Ba3Nb4O12 (barium niobium oxide) (Im-3m, cubic), spin-orbit: if heavy
functional: r²SCAN
resistivity at 300 K of a square wire 8 nm wide in r2SCAN, with any correction for spin-orbit coupling: 35.6 μΩ cm

C15 CaAl2 (Fd-3m)
functional: r²SCAN
resistivity at 300 K of a square wire 8 nm wide in r2SCAN, with any correction for spin-orbit coupling: 27.1 μΩ cm
Drude lifetime of the electrons at 300 K in r2SCAN, with any correction for spin-orbit coupling: 13.4 fs
phonon-limited resistivity at 77 K by Ziman's formula in r2SCAN, with any correction for spin-orbit coupling: 0.99 μΩ cm
plasma energy in r2SCAN, with any correction for spin-orbit coupling: 6.01 eV
rise of the phonon-limited resistivity with temperature at 300 K in r2SCAN, with any correction for spin-orbit coupling: 0.389 % per K
ratio of the highest to the lowest resistivity by direction in r2SCAN, with any correction for spin-orbit coupling: 1.00

Sc3Zn3O (scandium zinc oxide) (Fd-3m, cubic)
functional: r²SCAN
resistivity at 300 K of a square wire 8 nm wide in r2SCAN, with any correction for spin-orbit coupling: 146.1 μΩ cm
Drude lifetime of the electrons at 300 K in r2SCAN, with any correction for spin-orbit coupling: 16.9 fs
phonon-limited resistivity at 77 K by Ziman's formula in r2SCAN, with any correction for spin-orbit coupling: 11.28 μΩ cm
plasma energy in r2SCAN, with any correction for spin-orbit coupling: 1.63 eV
rise of the phonon-limited resistivity with temperature at 300 K: 0.391 % per K
ratio of the highest to the lowest resistivity by direction in r2SCAN, with any correction for spin-orbit coupling: 1.00

intermetallic BaAg2 (P6/mmm, hexagonal), spin-orbit: if heavy
functional: r²SCAN
resistivity at 300 K of a square wire 8 nm wide in r2SCAN, with any correction for spin-orbit coupling: 28.8 μΩ cm

Fe4AlSi3 (iron aluminum silicide) (Im-3m, cubic), spin-orbit: if heavy
functional: r²SCAN
resistivity at 300 K of a square wire 8 nm wide in r2SCAN, with any correction for spin-orbit coupling: 16.6 μΩ cm

CsZn2As2 (I4/mmm), spin-orbit: if heavy
functional: r²SCAN
resistivity at 300 K of a square wire 8 nm wide in r2SCAN, with any correction for spin-orbit coupling: 33.5 μΩ cm

Nb3CuB3 (niobium copper boride) (Cmcm, orthorhombic), spin-orbit: if heavy
functional: r²SCAN
resistivity at 300 K of a square wire 8 nm wide in r2SCAN, with any correction for spin-orbit coupling: 31.2 μΩ cm

Sr2N (strontium subnitride) (R-3m, rhombohedral), spin-orbit: if heavy
functional: r²SCAN
resistivity at 300 K of a square wire 8 nm wide in r2SCAN, with any correction for spin-orbit coupling: 28.2 μΩ cm

ZrBeB (zirconium beryllium boride) (P6_3/mmc, hexagonal), spin-orbit: if heavy
functional: r²SCAN
resistivity at 300 K of a square wire 8 nm wide in r2SCAN, with any correction for spin-orbit coupling: 24.5 μΩ cm

CrB-type vanadium monoboride (Cmcm, orthorhombic), spin-orbit: if heavy
functional: r²SCAN
resistivity at 300 K of a square wire 8 nm wide in r2SCAN, with any correction for spin-orbit coupling: 22.2 μΩ cm

BaCuAg (P-6m2), spin-orbit: if heavy
functional: r²SCAN
resistivity at 300 K of a square wire 8 nm wide in r2SCAN, with any correction for spin-orbit coupling: 28.0 μΩ cm

intermetallic ScZr3Ru4 (R-3m, rhombohedral)
functional: r²SCAN
resistivity at 300 K of a square wire 8 nm wide in r2SCAN, with any correction for spin-orbit coupling: 22.3 μΩ cm
Drude lifetime of the electrons at 300 K: 43.5 fs
phonon-limited resistivity at 77 K by Ziman's formula in r2SCAN, with any correction for spin-orbit coupling: 0.56 μΩ cm
plasma energy in r2SCAN: 5.19 eV
rise of the phonon-limited resistivity with temperature at 300 K in r2SCAN, with any correction for spin-orbit coupling: 0.370 % per K
ratio of the highest to the lowest resistivity by direction in r2SCAN, with any correction for spin-orbit coupling: 1.00

Cr3TcB8 (chromium technetium boride) (Pm, monoclinic), spin-orbit: if heavy
functional: r²SCAN
resistivity at 300 K of a square wire 8 nm wide in r2SCAN, with any correction for spin-orbit coupling: 17.5 μΩ cm

Sc5MgB4N4 (R-3m, rhombohedral), spin-orbit: if heavy
functional: r²SCAN
resistivity at 300 K of a square wire 8 nm wide in r2SCAN, with any correction for spin-orbit coupling: 45.4 μΩ cm

YCu2Ge2 (yttrium copper germanide) (I4/mmm, tetragonal), spin-orbit: if heavy
functional: r²SCAN
resistivity at 300 K of a square wire 8 nm wide in r2SCAN, with any correction for spin-orbit coupling: 36.7 μΩ cm

AlZr4N3 (aluminum zirconium nitride) (P6_3/mmc, hexagonal), spin-orbit: if heavy
functional: r²SCAN
resistivity at 300 K of a square wire 8 nm wide in r2SCAN, with any correction for spin-orbit coupling: 79.4 μΩ cm

BaNbO3 (barium niobium oxide) (P6_3/mmc, hexagonal)
functional: r²SCAN
resistivity at 300 K of a square wire 8 nm wide in r2SCAN, with any correction for spin-orbit coupling: 68.3 μΩ cm
Drude lifetime of the electrons at 300 K in r2SCAN, with any correction for spin-orbit coupling: 20.4 fs
phonon-limited resistivity at 77 K by Ziman's formula: 3.57 μΩ cm
plasma energy in r2SCAN, with any correction for spin-orbit coupling: 2.14 eV
rise of the phonon-limited resistivity with temperature at 300 K in r2SCAN, with any correction for spin-orbit coupling: 0.463 % per K
ratio of the highest to the lowest resistivity by direction in r2SCAN, with any correction for spin-orbit coupling: 2.31

intermetallic TiZn2Al (P4/mmm, tetragonal), spin-orbit: if heavy
functional: r²SCAN
resistivity at 300 K of a square wire 8 nm wide in r2SCAN, with any correction for spin-orbit coupling: 25.0 μΩ cm

Zr2Si2AsSe (P4mm, tetragonal), spin-orbit: if heavy
functional: r²SCAN
resistivity at 300 K of a square wire 8 nm wide in r2SCAN, with any correction for spin-orbit coupling: 47.9 μΩ cm

Sc3CS2 (C2/m, monoclinic), spin-orbit: if heavy
functional: r²SCAN
resistivity at 300 K of a square wire 8 nm wide in r2SCAN, with any correction for spin-orbit coupling: 38.4 μΩ cm

CoGe (P-62m), spin-orbit: if heavy
functional: r²SCAN
resistivity at 300 K of a square wire 8 nm wide in r2SCAN, with any correction for spin-orbit coupling: 4.1 μΩ cm

CaLa2Si2S2 (R-3m, rhombohedral), spin-orbit: if heavy
functional: r²SCAN
resistivity at 300 K of a square wire 8 nm wide in r2SCAN, with any correction for spin-orbit coupling: 35.0 μΩ cm

Nb5TcNi2B6 (niobium technetium nickel boride) (Cm, monoclinic)
functional: r²SCAN
resistivity at 300 K of a square wire 8 nm wide in r2SCAN, with any correction for spin-orbit coupling: 68.5 μΩ cm
Drude lifetime of the electrons at 300 K in r2SCAN, with any correction for spin-orbit coupling: 11.9 fs
phonon-limited resistivity at 77 K by Ziman's formula in r2SCAN, with any correction for spin-orbit coupling: 4.45 μΩ cm
plasma energy in r2SCAN, with any correction for spin-orbit coupling: 2.70 eV
rise of the phonon-limited resistivity with temperature at 300 K: 0.437 % per K
ratio of the highest to the lowest resistivity by direction in r2SCAN, with any correction for spin-orbit coupling: 1.32

Rh8Zn3Si5 (rhodium zinc silicide) (R3, rhombohedral), spin-orbit: if heavy
functional: r²SCAN
resistivity at 300 K of a square wire 8 nm wide in r2SCAN, with any correction for spin-orbit coupling: 82.0 μΩ cm

intermetallic Sc2TcNi (Fm-3m, cubic), spin-orbit: if heavy
functional: r²SCAN
resistivity at 300 K of a square wire 8 nm wide in r2SCAN, with any correction for spin-orbit coupling: 16.0 μΩ cm

Ni3Ga2Al (P-6m2), spin-orbit: if heavy
functional: r²SCAN
resistivity at 300 K of a square wire 8 nm wide in r2SCAN, with any correction for spin-orbit coupling: 6.2 μΩ cm

intermetallic ScMgGaAl5 (P4/mmm, tetragonal), spin-orbit: if heavy
functional: r²SCAN
resistivity at 300 K of a square wire 8 nm wide in r2SCAN, with any correction for spin-orbit coupling: 22.4 μΩ cm

Sc4NiB6 (Cmmm), spin-orbit: if heavy
functional: r²SCAN
resistivity at 300 K of a square wire 8 nm wide in r2SCAN, with any correction for spin-orbit coupling: 14.6 μΩ cm

TiGeSi (C2/c)
functional: r²SCAN
resistivity at 300 K of a square wire 8 nm wide in r2SCAN, with any correction for spin-orbit coupling: 25.7 μΩ cm
Drude lifetime of the electrons at 300 K in r2SCAN, with any correction for spin-orbit coupling: 13.8 fs
phonon-limited resistivity at 77 K by Ziman's formula in r2SCAN, with any correction for spin-orbit coupling: 1.27 μΩ cm
plasma energy in r2SCAN, with any correction for spin-orbit coupling: 5.18 eV
rise of the phonon-limited resistivity with temperature at 300 K in r2SCAN, with any correction for spin-orbit coupling: 0.397 % per K
ratio of the highest to the lowest resistivity by direction in r2SCAN, with any correction for spin-orbit coupling: 1.15

TiMoSi4 (titanium molybdenum silicide) (F222, orthorhombic), spin-orbit: if heavy
functional: r²SCAN
resistivity at 300 K of a square wire 8 nm wide in r2SCAN, with any correction for spin-orbit coupling: 41.3 μΩ cm

C40 titanium disilicide (P6_222, hexagonal), spin-orbit: if heavy
functional: r²SCAN
resistivity at 300 K of a square wire 8 nm wide in r2SCAN, with any correction for spin-orbit coupling: 23.7 μΩ cm

Ca4Sc3N5 (calcium scandium nitride) (Immm, orthorhombic)
functional: r²SCAN
resistivity at 300 K of a square wire 8 nm wide in r2SCAN, with any correction for spin-orbit coupling: 31.2 μΩ cm
Drude lifetime of the electrons at 300 K in r2SCAN, with any correction for spin-orbit coupling: 47.7 fs
phonon-limited resistivity at 77 K by Ziman's formula in r2SCAN, with any correction for spin-orbit coupling: 2.31 μΩ cm
plasma energy in r2SCAN, with any correction for spin-orbit coupling: 2.20 eV
rise of the phonon-limited resistivity with temperature at 300 K in r2SCAN, with any correction for spin-orbit coupling: 0.408 % per K
ratio of the highest to the lowest resistivity by direction: 27.98